tetragonal SnAs₂Te₄ [I-4m2] (on the lattice of SnSb2Te4) was studied in r²SCAN, where its electronic DOS in a window of about ±0.2 eV centered on the Fermi energy equals 0.673 states/eV per atom. Within PBE+D4, α-LiAlO2 [R-3m] (+1.5% biaxial strain in the (0001) plane) is found to have an effective mass of electrons of 0.50 m_0. Within GGA-PBE, orthorhombic SnSi₃ [Fmm2] (+0.75% biaxial strain in the (010) plane) is found to have an E_strain of 1.106 meV atom⁻¹ and a mean biaxial stress (tension positive) of 0.928 GPa. cubic NaGe₃ [Pm-3m] was studied in WC+SOC (remark: doubtful: the k-mesh, or the interpolation on it, may be too coarse), where its electronic DOS in a window of about ±0.2 eV centered on the Fermi energy equals 0.378 states/eV per atom. Within GGA-PBE, tetragonal Ga₂AsBi [P-4m2] (-0.75% biaxial strain in the (110) plane) is found to have a minimum optical phonon frequency ω_min at the Γ point (imaginary modes negative) of 46.60 cm^-1. tetragonal SnPbCs₂I₆ [P4/m] was studied in PET-OMAD-S (machine-learned potential), where its modulus of rigidity (Hill average) equals 6.36 GPa, its polycrystalline Young's modulus (Hill) equals 16.90 GPa, its c11 equals 20.81 GPa, its c12 equals 15.31 GPa, its c13 equals 9.42 GPa and its c33 equals 40.62 GPa. trigonal CdSiN₂ [P3m1] was studied in optB88-vdW, where its E_form equals -0.21 eV atom⁻¹. Sn3SiO8 [R-3] (+3% uniaxial strain along [11-20], other dimensions held) was studied in mBJ, where its hole eff. mass (directional harmonic avg.) equals 2.362 m_0.